formula; symmetry; functional; result
PtAuSe4; C2/m; r²SCAN+rVV10; "exfoliation energy normalised by in-plane area 34.4 meV/Å^2; exfoliation energy per atom 145 meV atom⁻¹; rigid-layer exfoliation energy 45.6 meV/Å^2; monolayer DOS at EF 0.35 per eV per atom; Φ_monolayer 5.28 eV"
HgInSeBr; P3m1; r²SCAN+rVV10; "exfoliation energy normalised by in-plane area 15.2 meV/Å^2; exfoliation energy per atom 53 meV atom⁻¹; exfoliation energy for a more favorable stacking order 15.5 meV/Å^2; vacuum level shift ΔE_vac across the layer 0.73 eV"
TaS2 (tantalum disulphide); R-3m; r²SCAN+rVV10; "exfoliation energy normalised by in-plane area 21.5 meV/Å^2; exfoliation energy per atom 70 meV atom⁻¹; exfoliation energy for a more favorable stacking order 23.0 meV/Å^2; monolayer DOS at EF 0.47 per eV per atom; Φ_monolayer 5.16 eV"
UI2F; R3m; r²SCAN+rVV10; "exfoliation energy normalised by in-plane area 14.3 meV/Å^2; exfoliation energy per atom 56 meV atom⁻¹; ionization potential (IP) of the isolated layer 4.55 eV"
PuI2Br; Immm; r²SCAN+rVV10; "exfoliation energy normalised by in-plane area 11.8 meV/Å^2; exfoliation energy per atom 76 meV atom⁻¹; ionization potential (IP) of the isolated layer 5.99 eV"
MgSbS2Br; C2/m; r²SCAN+rVV10; "exfoliation energy normalised by in-plane area 44.2 meV/Å^2; exfoliation energy per atom 163 meV atom⁻¹; rigid-layer exfoliation energy 61.5 meV/Å^2"
ZnTe (zinc telluride); R-3m; r²SCAN+rVV10; "exfoliation energy normalised by in-plane area 15.8 meV/Å^2; exfoliation energy per atom 63 meV atom⁻¹; ionization potential (IP) of the isolated layer 5.28 eV; electron affinity (EA) of a single layer 3.87 eV"
In2HfI4Cl2; C2/m; r²SCAN+rVV10; "exfoliation energy normalised by in-plane area 13.5 meV/Å^2; exfoliation energy per atom 75 meV atom⁻¹; exfoliation energy for a more favorable stacking order 14.0 meV/Å^2"
Ba8PdAu3; R-3m; r²SCAN+rVV10; "exfoliation energy normalised by in-plane area 29.9 meV/Å^2; exfoliation energy per atom 190 meV atom⁻¹; monolayer DOS at EF 0.74 per eV per atom; Φ_monolayer 2.59 eV; overall nucleus-to-nucleus thickness of the 2D sheet 3.40 Å"
C14H12CdN8S2; P-1; r²SCAN+rVV10; "exfoliation energy normalised by in-plane area 13.4 meV/Å^2; exfoliation energy per atom 22 meV atom⁻¹; ionization potential (IP) of the isolated layer 5.92 eV; electron affinity (EA) of a single layer 3.82 eV; overall nucleus-to-nucleus thickness of the 2D sheet 7.04 Å"
SnTe3; Cmcm; r²SCAN+rVV10; "exfoliation energy normalised by in-plane area 23.3 meV/Å^2; exfoliation energy per atom 55 meV atom⁻¹; monolayer DOS at EF 0.46 per eV per atom; Φ_monolayer 5.14 eV; overall nucleus-to-nucleus thickness of the 2D sheet 10.34 Å"
Sr6PN; C2/m; r²SCAN+rVV10; "exfoliation energy normalised by in-plane area 55.1 meV/Å^2; exfoliation energy per atom 330 meV atom⁻¹; monolayer DOS at EF 1.07 per eV per atom; Φ_monolayer 2.84 eV; overall nucleus-to-nucleus thickness of the 2D sheet 3.70 Å"